Calculated properties

Within r2SCAN+rVV10, Tl2CdGeTe4 in I-42m is found to have a heat of formation of -0.3 eV atom⁻¹.

SrPtAl$_3$ in I4mm was studied in r²SCAN, where its heat of formation equals -0.7 eV atom⁻¹.